DFT results

* Pt2Pd3Ge2Sn3 (space group No. 156), at 6 gigapascals: optB88-vdW density of states within about 0.2 eV of the Fermi level 0.443 states/eV per atom